DFT results

the 180° domain wall on (010) in polar orthorhombic (Pca21) ZrO2, with the tetragonal pattern reversed and the polar layers in register, which is locally Pbca, at +1% biaxial strain across the polar axis by LDA on r²SCAN+rVV10 geometries (remark: not checked against measurements) -> σDW -13.4 mJ/m², activation energy for concerted one-step motion of the full wall with oxygen crossing the cation plane 204.6 mJ/m²
SiPh(OMe)3 adsorbed on bare Co(0001), molecular adsorption, coverage 0.68 nm⁻² by rev-vdW-DF2 (remark: the same calculation in r2SCAN+rVV10 missed its lab check) -> binding energy to the surface (negative if bound) -2.42 eV
surface reaction Al(acac)I(ads) → Al(acac)(ads) + I(ads) on NiAl(110) (Al/Ni-terminated), acac: acetylacetonate by harmonic transition-state theory on optB88-vdW//rev-vdW-DF2 (remark: the same calculation in rev-vdW-DF2 missed its lab check on barriers; the saddle has no imaginary mode on a rigid slab; an earlier saddle may be higher) -> log10 k_fwd (s⁻¹) at 200 °C 9.2, log10 k_fwd (s⁻¹) at 300 °C 9.8, log10 k_fwd (s⁻¹) at 400 °C 10.2, log10 of the backward rate constant in site⁻¹ s⁻¹ at 300 °C and unit coverages 11.5
ordered Hf0.5Zr0.5O2 in Pc, missing O atom (v_O), polar orthorhombic phase, Hf and Zr in alternate (001) planes, charge -1, spin 1/2, on the O site with 2 Hf and 2 Zr at a mean 2.19 Å, about C1 symmetry, nucleus: Zr with 6 O at 2.10 to 2.42 Å, with the most spin by DD-PBE0 on HSE06 geometries (remark: not checked against measurements; the sign means little, as η is near 1) -> e²qQ/h (⁹¹Zr) -17.0 MHz
Ta((CH3)3CN)(HN(CH3)2)(NH2) adsorbed on N-terminated ε-TaN(10-11) by rev-vdW-DF2 -> adsorbate net charge from Bader charge analysis 0.04 e, ΔWF on adsorption, 1.96 nm² per adsorbate -1.12 eV, highest unscaled harmonic adsorbate frequency ω_max 3402 cm⁻¹
polar orthorhombic (Pca21) Hf0.5Zr0.5O2 with La on 6.25% of the cation sites and compensating vacancies on 1.56% of the O sites, (001) film at +1% biaxial strain, one quasi-random Hf15Zr15La2O63 cell, single domain, axis 1 the long one and 3 along the polarization as counted from fluorite by r²SCAN+rVV10 (remark: not checked against measurements) -> elastic stiffness constant C11 307 GPa, elastic stiffness constant C22 355 GPa, elastic stiffness constant C33 348 GPa, elastic stiffness constant C23 114 GPa, elastic stiffness constant C13 93 GPa, elastic stiffness constant C12 110 GPa
copper in Fm-3m, tungsten impurity atom on the (100) facet, surface: vicinal (9 -1 1) (no reconstruction), step-edge direction: [011], terrace width: 11.4 Å, coverage: 1 W per 7.6 Å of step by DFT-PBEsol (remark: not checked against measurements) -> step-edge binding energy Eb (most favourable terrace site to most favourable step site, positive for attraction to the step) 0.74 eV, change in step energy per unit length on moving W from the terrace to the step -98 meV/Å, base-10 logarithm of the occupation of the most favourable step site relative to the most favourable terrace site (dilute Boltzmann approximation, 25 °C) 12.5, base-10 logarithm of the occupation of the most favourable step site relative to the most favourable terrace site (dilute Boltzmann approximation, 200 °C) 7.9, base-10 logarithm of the occupation of the most favourable step site relative to the most favourable terrace site (dilute Boltzmann approximation, 400 °C) 5.6
a-InGaZnO4 model prepared by cooling at 3 K/ps, O atom (bonded to 2 In and 1 Ga at 1.93 to 2.21 Å), non-defective cell, melt-quench realization 2 by LAK on r²SCAN geometries (remark: such values missed their lab check; a learned potential made the glass) -> ¹⁷O QCC (C_Q) 4.43 MHz
zinc-blende Si0.5Ge0.5, Cd-for-Si substitution (Cd_Si), ordered alloy, total magnetic moment 1 μB for q = -1 and 0 μB for q = -2 by HISS (remark: from an extrapolated curve; such barriers missed their lab check, and real ones can be far lower) -> classical electron-capture energy barrier from the crossing of the configuration-coordinate curves, initial charge -1 0.28 eV, ΔEb for hole capture, q = -2 (classical, from potential energy curves along the configuration coordinate) 0.74 eV
the gas-phase dissociation C2F3I → CFI + CF2, parent molecule: trifluoroiodoethylene by r²SCAN-D4//ωB97X-D3(BJ) (remark: not checked against measurements) -> BDE(0 K) 3.84 eV
crystalline LaF3 in P-3c1, etch reaction LaF3(s) + HI(g) → LaF2I(g) + HF(g) by rev-vdW-DF2//r²SCAN+rVV10 (remark: only r2SCAN+rVV10 has a lab check's verdict) -> ΔE_rxn per atom removed (overall reaction) 4.02 eV
reaction TiI4(g) + 4 SiHCl3(g) + 2 H2(g) → TiSi2(s) + 2 SiCl4(g) + 4 HCl(g) + 4 HI(g) by ωB97M-V with measured sublimation enthalpies and rev-vdW-DF2's formation energy of the solid (remark: this method missed its lab check) -> enthalpy of reaction at 298 K 4.40 eV
N vacancy with added H near the Si3N4/Si(001) interface, located in Si, interface 1 at a distance of 0.1 Å by DFT-r2SCAN (remark: one site in one model; this method missed its lab check) -> length of the Si-H bond, charge 0 1.499 Å, harmonic Si-H stretching-mode wavenumber (q = 0) 2088 cm⁻¹, anharmonic Si-H stretch vibration wavenumber, q = 0 2009 cm⁻¹, harmonic Si-D stretch wavenumber at charge state 0 1503 cm⁻¹, anharmonic Si-D stretch wavenumber at charge state 0 1461 cm⁻¹
methyl-terminated OSG (SiCOH) with Me/Si = 1.0 (Si22C22O33H66 cell), reaction Si-CH3 + H2 → Si-H + CH4 of one molecule with one Si-CH3 bond, 1.86 Å bond selected for a low-energy activated complex, first shell of 2 O and 2 C for the attacked Si, 3 H and 1 Si for the leaving C, Si–C–neighbor angles 110°, 111°, 112° by r²SCAN+rVV10 (remark: this method missed its lab check on reaction energies; the glass is a bond-switching model) -> reaction energy (relative to the gas-phase molecule and pristine glass, by-product in the gas phase, negative if exothermic) -0.03 eV
gas-phase reaction AsH2(vinyl) → AsH + C2H4 by transition-state theory on ωB97M-V//PBE0-D3(BJ) (remark: not checked against measurements; spin-contaminated; the products need a change of spin) -> common logarithm of the unimolecular rate coefficient in the high-pressure limit (s⁻¹), 200 °C -7.0, common logarithm of the unimolecular rate coefficient in the high-pressure limit (s⁻¹), 300 °C -3.4, common logarithm of the unimolecular rate coefficient in the high-pressure limit (s⁻¹), 400 °C -0.9
polar orthorhombic (Pca21) HfO2 with Ti on 6.25% of the cation sites, stress-free, one quasi-random Hf30Ti2O64 cell, uniform polarization reversal with oxygen crossing the cation planes, through Pbcm by r²SCAN+rVV10 -> mean anion displacement between the two polarization states, relative to the cations 0.690 Å, effective charge of an anion over its travel -2.04 e
Pca2_1 HfO2 (011) slab in vacuum (8 cation layers), polar axis c, with 1 × (O²⁻ added on the positive face and O²⁻ taken off on the negative face) per 37 Å² cell by r²SCAN+rVV10 (remark: not checked against measurements; it may have no barrier to the lower form; only metastable) -> avg. cation Bader charge, cation layer no. 7 from positive polar face 2.64 e, avg. cation Bader charge, cation layer no. 8 from positive polar face 2.58 e
zinc-blende InAs in F-43m, B on In's site, neutral, 1e20 defects/cm³, 300 K, relaxation-time approximation by HSE06 (partly with r²SCAN force constants) + T-matrix and Boltzmann transport (remark: the same calculation in r2SCAN missed its lab check) -> frequency at which the cumulative κL reaches 50% of its total 0.98 THz, phonon MFP Λ at κ_cum/κL = 50% 440 nm
elemental silicon-I, substitutional Fe (Fe_Si), charge 0, spin 2, about Cs symmetry, nucleus: Si with 3 Si at 2.33 to 2.37 Å and 1 Fe at 2.39 Å, 2.39 Å from the atom with the most spin, mean of 2 alike by DD-PBE0 on HSE06 geometries (remark: the isotropic part lacks core polarization) -> ²⁹Si Fermi contact term -3.25 MHz, b(²⁹Si) (A∥ = a + 2b) -2.70 MHz
a-MgSiO3, reaction Si-O + HF → Si-F + H-O of one molecule with one Si-O bond, at one 1.7 Å bond picked as typical, with the attacked Si bonded to 4 O, and the leaving O to 2 Si and 1 Mg at angles of 110° and 111° to the bond, at the transition state by r²SCAN+rVV10 (remark: a learned potential made the glass; other bonds change too) -> Bader effective charge of the Si being attacked 3.19 e, QTAIM charge of the leaving O atom -1.57 e, partial charge (Bader) on the molecule's F -0.84 e, Bader effective charge of the H atom that undergoes transfer 0.68 e
reaction Ni(NO)* → Ni* + NO* on Ni-terminated δ-Ni2Si(100) (axes b < a < c) by optB88-vdW//rev-vdW-DF2 (remark: the same calculation in rev-vdW-DF2 missed its lab check; an earlier saddle may be higher) -> Ea from the adsorbed reactant 0.37 eV
monoclinic (P21/c) Hf0.5Zr0.5O2 with La on 3.12% and Ga on 3.12% of cation sites and compensating vacancies on 1.56% of O sites, zero stress, one Hf15Zr15LaGaO63 special quasirandom structure (SQS) by DFT (LDA) -> mean static dielectric constant at fixed strain 19.0, smallest eigenvalue of the static εr tensor at zero strain change 16.0, middle principal static relative permittivity at fixed strain 20.0, maximum principal value of the clamped static dielectric tensor (constant strain) 21.1
Pt2Sn3 in P63/mmc, after r2SCAN structural relaxation by r²SCAN + spin-orbit coupling -> G/A (ballistic) across (0001) 0.299 ×10¹⁵ S/m², G/A (ballistic) across (10-10) 0.545 ×10¹⁵ S/m², G/A (ballistic) across (11-20) 0.558 ×10¹⁵ S/m², G/A (ballistic) across (10-11) 0.529 ×10¹⁵ S/m²
(10-14) NiCl2, reaction Ni* + 2 Cl* + DME(g) → Ni vacancy + NiCl2(DME)(g) (DME = 1,2-dimethoxyethane) at a top Ni atom (originally bonded to 5 Cl), periodic surface cell, 1.44 nm² in area by rev-vdW-DF2//r²SCAN+rVV10 (remark: not checked against measurements) -> ΔE_rxn per atom removed (overall reaction) 1.86 eV